Task: estimate the rev-vdW-DF2 result for the reaction Zn(C2H5)(hfac)* → Zn(hfac)* + C2H5* on Ru(0001) (hfac: hexafluoroacetylacetonate) (remark: this method missed its lab check; no saddle, as the path falls straight to the products).
Answer: barrier along the proposed path, relative to the adsorbed reactant 0.21 eV and energy of the highest point on the proposed path relative to the gas-phase reactant -2.74 eV

Q: What does ωB97M-V//r2SCAN+rVV10 give for the reaction O-H* + HfCl4 → O-HfCl3* + HCl at a full inhibitor layer of butanoic acid (bound by nPrCOOH + OH* → C4H7O2* + H2O; 3.4 per nm²), less one molecule per cell, on amorphous SiO2 with 4.1 OH per nm² (1.45 nm² cell) (remark: not checked against measurements; one patch of a glass that a learned potential made; the separated products may be too high; the slab has a lower form)?
A: The reaction energy from the separated reactants to the separated products is -0.72 eV.